## bare Si(100), with buckled dimers (p(2×2)), band of the Hf-Cl stretch of Cl bonded to Hf (mixed with the motion of the slab's own bonds; the lower in wavenumber of 2 such; 2 modes per cell) at the reacting site before the step HfCl3* → HfCl2* + Cl* (earlier: HfCl4 dissociates at its bond to Cl), 1.2 nm² cell
r²SCAN+rVV10 results
remark: less sure, as it couples to atoms that were held
harmonic wavenumber of the lowest mode in the band: 326 cm^-1
ω$_{harm}$ (highest mode of the band): 356 cm^-1

## bare Al(111), band of the rock of CH3 bonded to Si (mixed with the antisymmetric Si-C stretch of CH3 bonded to Si; the 2nd highest in wavenumber of 3 such; 2 modes per cell) at the reacting site after the step SiMe3(NMe2) → SiMe3* + NMe2*, 1.1 nm² cell
r²SCAN+rVV10 results
remark: such values missed their lab check in r2SCAN+rVV10; the product may have lower forms
harmonic wavenumber of the lowest mode in the band: 717 cm^-1
ω$_{harm}$ (highest mode of the band): 730 cm^-1

## clean Ir(111) surface, band of the bend of CH bonded to two C and Ru (the 5th highest in wavenumber of 5 such; 3 modes per cell) at the reacting site after the step Ru(EtCp)2 → C14H17Ru* + H* (Ru(EtCp)2 dissociates at a C-H bond of an ethyl's CH3), 1.0 nm² cell
r²SCAN+rVV10 results
remark: such values missed their lab check in r2SCAN+rVV10; the product may have lower forms
harmonic wavenumber of the lowest mode in the band: 805 cm^-1
ω$_{harm}$ (highest mode of the band): 824 cm^-1

## β-Si$_{3}$N$_{4}$(0001) with 6.0 NH$_{2}$/nm² and 6.0 NH/nm², band of the scissor of NH2 bonded to Si (3 modes per cell) at the reacting site before the step N-H* + Mo(NtBu)2(NMe2)2 → N-Mo(NtBu)2(NMe2)* + HNMe2, 1.5 nm² cell
r²SCAN+rVV10 results
remark: such values missed their lab check in r2SCAN+rVV10
harmonic wavenumber of the lowest mode in the band: 1525 cm^-1
ω$_{harm}$ (highest mode of the band): 1532 cm^-1
harmonic infrared absorption frequency for surface-normal polarisation: 1532 cm^-1
harmonic wavenumber for an electric field parallel to the surface: 1525 cm^-1

## hydroxylated (101) face of α-cristobalite SiO$_{2}$ with 4.9 OH nm⁻² present as single silanols, band of the symmetric C-H stretch of CH3 bonded to C (4 modes per cell) at the reacting site after the step O-SiMe3* + [AlMe2(OiPr)]2 → O-Al2Me3(OiPr)2* + SiMe4 (earlier: SiMe3(NMe2) binds at O-H and loses NMe2 as HNMe2), 1.6 nm² cell
r²SCAN+rVV10 results
remark: such values missed their lab check in r2SCAN+rVV10; the product may have lower forms
harmonic wavenumber of the lowest mode in the band: 3011 cm^-1
ω$_{harm}$ (highest mode of the band): 3021 cm^-1
harmonic infrared absorption frequency for surface-normal polarisation: 3019 cm^-1
harmonic wavenumber for an electric field parallel to the surface: 3014 cm^-1

## bare monoclinic HfO2(-111), band of the antisymmetric deformation of CH3 bonded to N (8 modes per cell) at the reacting site after the step SiMe2(NMe2)2 → SiMe2(NMe2)* + NMe2*, 1.3 nm² cell
r²SCAN+rVV10 results
remark: such values missed their lab check in r2SCAN+rVV10; the product may have lower forms
harmonic wavenumber of the lowest mode in the band: 1458 cm^-1
ω$_{harm}$ (highest mode of the band): 1505 cm^-1
harmonic infrared absorption frequency for surface-normal polarisation: 1490 cm^-1
harmonic wavenumber for an electric field parallel to the surface: 1482 cm^-1

## hydroxyl-covered α-Al$_{2}$O$_{3}$(1$\bar{1}$02) with terminal OH at 4.1/nm² and bridge-bonded OH at 4.1/nm², band of the bend of OH bonded to three Al (the higher in wavenumber of 2 such; 4 modes per cell) at the reacting site before the step O-H* + HfCl4 → O-HfCl3* + HCl, 1.2 nm² cell
r²SCAN+rVV10 results
remark: such values missed their lab check in r2SCAN+rVV10
harmonic wavenumber of the lowest mode in the band: 1228 cm^-1
ω$_{harm}$ (highest mode of the band): 1258 cm^-1